Simulation summary

With DFT-r2SCAN, we obtain for AlNb (#227) (in the WAl lattice) a mean distance to the nearest neighbour of 2.693 Å and a mean distance from the Nb site to its 8 nearest neighbours of 2.693 Å.
With DFT-r2SCAN, we obtain for L12 TiAl3 (Pm-3m) (+3% shear strain between [110] and [001]) a mean distance to the nearest neighbour of 2.767 Å, a shortest distance from Al to its first shell of neighbours of 2.767 Å and a longest distance from Al to its first shell of neighbours of 2.827 Å.
Calculations on ordered Y<sub>3</sub>MgAl<sub>0.5</sub>In<sub>1.5</sub> (#107) (in the Y<sub>6</sub>Zn<sub>2</sub>AlIn<sub>3</sub> lattice) with DFT-r2SCAN yield a mean distance to the nearest neighbour of 3.160 Å and a mean distance from the Mg site to its 8 nearest neighbours of 3.178 Å.
With DFT-r2SCAN, we obtain for ordered Hg<sub>0.8</sub>Zn<sub>0.2</sub>S<sub>0.2</sub>Se<sub>0.8</sub> (#160) (in the Cd<sub>4</sub>ZnSSe<sub>4</sub> lattice) a mean distance to the nearest neighbour of 2.554 Å and a mean distance from the Hg site to its 4 nearest neighbours of 2.620 Å.
With DFT-r2SCAN, we obtain for MgRb<sub>2</sub>CsBr<sub>5</sub> (#71) (+1.5% equibiaxial strain in (100), other strain components zero) a mean distance to the nearest neighbour of 2.992 Å, a shortest distance from Cs to its first shell of neighbours of 3.912 Å and a longest distance from Cs to its first shell of neighbours of 4.030 Å.
With DFT-r2SCAN, we obtain for SiO2 (P21/c) (+1.5% biaxial strain in the (100) plane, other dimensions held) a mean distance to the nearest neighbour of 1.612 Å, a shortest distance from O to its first shell of neighbours of 1.610 Å and a longest distance from O to its first shell of neighbours of 1.614 Å.
Calculations on Co2NiSn4 (R-3m) (on the lattice of Co2AgSn4) with DFT-r2SCAN yield a mean distance to the nearest neighbour of 2.629 Å and a mean distance from the Ni site to its 8 nearest neighbours of 2.687 Å.
With DFT-r2SCAN, we obtain for TlK<sub>2</sub>RbBr<sub>4</sub> (#10) (+3.6% equibiaxial strain in (001), other strain components zero) a mean distance to the nearest neighbour of 3.406 Å, a shortest distance from Rb to its first shell of neighbours of 3.487 Å and a longest distance from Rb to its first shell of neighbours of 3.488 Å.
With DFT-PBEsol, we obtain for Cu<sub>3</sub>Mo (#123) (in the TaCu<sub>3</sub> lattice) a mean distance to the nearest neighbour of 2.563 Å and a mean distance from the Mo site to its 12 nearest neighbours of 2.702 Å.
With DFT-r2SCAN, we obtain for AuGaIn<sub>2</sub>O<sub>6</sub> (#2) (in the ScIn<sub>2</sub>AuO<sub>6</sub> lattice) a mean distance to the nearest neighbour of 2.042 Å and a mean distance from the Ga site to its 6 nearest neighbours of 2.077 Å.
Calculations on ordered HgS<sub>0.25</sub>Te<sub>0.75</sub> (#25) (in the Cd<sub>4</sub>STe<sub>3</sub> lattice) with DFT-r2SCAN yield a mean distance to the nearest neighbour of 2.701 Å and a mean distance from the Hg site to its 4 nearest neighbours of 2.769 Å.
Calculations on MgO (Fm-3m) (+3% shear strain between [001] and [110]) with DFT-r2SCAN yield a mean distance to the nearest neighbour of 2.102 Å, a shortest distance from Mg to its first shell of neighbours of 2.102 Å and a longest distance from Mg to its first shell of neighbours of 2.102 Å.
With DFT-r2SCAN, we obtain for ordered Sn<sub>0.25</sub>Si<sub>0.75</sub> (#160) (in the GeSi<sub>3</sub> lattice) a mean distance to the nearest neighbour of 2.339 Å and a mean distance from the Sn site to its 4 nearest neighbours of 2.449 Å.
Calculations on ordered NaGaSTe<sub>0.5</sub>Se<sub>0.5</sub> (#6) (in the In<sub>2</sub>Ga<sub>2</sub>S<sub>2</sub>TeSe lattice) with DFT-PBEsol yield a mean distance to the nearest neighbour of 2.379 Å and a mean distance from the Na site to its 4 nearest neighbours of 2.894 Å.
Calculations on ordered Sn<sub>0.5</sub>Ge<sub>3.5</sub>C (#119) (+2% equibiaxial strain in (100), other strain components zero) with DFT-r2SCAN yield a mean distance to the nearest neighbour of 2.284 Å, a shortest distance from Sn to its first shell of neighbours of 2.634 Å and a longest distance from Sn to its first shell of neighbours of 2.636 Å.
Calculations on Ba2AgCuSb2 (P-6m2, No. 187) (on the lattice of Ba2AgCuAs2) with DFT-r2SCAN yield a mean distance to the nearest neighbour of 2.878 Å and a mean distance from the Sb site to its 3 nearest neighbours of 2.599 Å.